According to HISS, rhombohedral IrAlF6 in R-3, No. 148 has a computed min. direct gap of 5.796 eV.

According to PBEsol, GeC in R-3m (-1.5% biaxial strain in the (0001) plane) has a cell volume per atom of 11.9 Å³ per atom.